DFT results

## monoclinic TaNbWC2 (space group P2/m)
mBEEF results
remark: doubtful: it includes the strain energy of another functional's geometry
mixing energy relative to TaNb2C2 and TaW2C2 in the R-3m structure: -6.431 meV atom⁻¹